compound	symmetry	case	theory	remark	result
Fe2PtNi5	Cmmm	Ru substituting for Fe, 25% Ru	DFT-PBEsol	-	density of electronic states g(E) within roughly 0.4 eV on either side of the Fermi level 1.101 states/eV per atom; spin polarization ratio near the Fermi energy -43.63 %; total magnetic moment per cell 17.31 μ_B; maximum spin magnetic moment on a single atom 2.968 μ_B
B1 Cl2 Cs1 O3 Zn2	R32	neutral V_{Cs} defect, 36-atom supercell, elemental reference states	r²SCAN+rVV10	doubtful: it includes the strain energy of another functional's geometry	defect formation enthalpy ΔHf 5.91 eV